We ran r²SCAN+rVV10 on the etch step (*CH2)Si(CH3)3 + HF(g) → *CH3 + SiF(CH3)3(g) (HF breaking the last Si-C back bond) on α-cristobalite SiO$_{2}$ cut along the (101) plane and hydroxylated to 4.9 Q³ Si–OH groups per nm² (1.63 nm² cell) and found that its pre-reaction highest occupied energy level of the slab with respect to vacuum is -7.14 eV, its vacuum-referenced lowest unoccupied eigenvalue of the slab prior to the step is -1.37 eV and its change Δp in the outward component of the cell's electric dipole moment from the starting surface to the activated complex is 0.38 e Å.
We ran r²SCAN+rVV10 on the etch step (*GeF)(*Si)2SiF + F2(g) → (*Si)2SiF2 + *GeF2 (F2 breaking the Si-Ge dimer bond) on Si$_{0.5}$Ge$_{0.5}$(100)(2×1) with two F per dimer (one on each atom) (at the Si that starts bonded to F at 1.59, Si at 2.35, Si at 2.35 and Ge at 2.47 Å, whose 2.47 Å bond breaks, 1.22 nm² cell) (remark: its k-points omit Γ, so the gap may be too wide; one random arrangement of the alloy) and found that its pre-reaction highest occupied energy level of the slab with respect to vacuum is -7.05 eV, its vacuum-referenced lowest unoccupied eigenvalue of the slab prior to the step is -5.64 eV, its highest occupied energy level of the slab relative to vacuum after the reaction step and removal of any gaseous product is -7.05 eV and its E$_{LUMO}$ of the reacted slab (E$_{vac}$ = 0, any gas product removed) is -5.57 eV.